Simulation summary

Al4 Cu1 Pt1 (Cmme), (110) slab, 6.7 Å thin film by DFT-r2SCAN => DOS near EF (about ±0.2 eV) 0.440 states/eV per atom
B2 Y1, (112̄0)-oriented film, thickness ~10 Å, Zr replacing the outermost Y atoms by DFT (LDA) => DOS near EF (about ±0.2 eV) 0.602 states/eV per atom
Ag1 Li2 Sn1 (Fm3̄m), (110) slab, 4.6 Å thin film by DFT-PBE => DOS near EF (about ±0.2 eV) 0.438 states/eV per atom
TiSnS2Se2 (P2/m), sheet, 2 layers by PW91 => DOS near EF (about ±0.2 eV) 0.235 states/eV per atom
ordered RuGe₀.₅Si₀.₅ (P4/mmm), (110) slab, 8.3 Å thin film by rVV10 => DOS near EF (about ±0.2 eV) 0.459 states/eV per atom
CrB-type ZrNi, (001) slab, 6.1 Å thin film by DFT-PBEsol => DOS near EF (about ±0.2 eV) 1.079 states/eV per atom
delta-AuSn (P6₃/mmc), (112̄0) slab, 8.6 Å thin film by DFT (LDA) => DOS near EF (about ±0.2 eV) 0.423 states/eV per atom
Ba1 Ge2 Zr1 (Pmn2₁), (100) slab, 7.8 Å thin film by DFT-PBE => DOS near EF (about ±0.2 eV) 0.496 states/eV per atom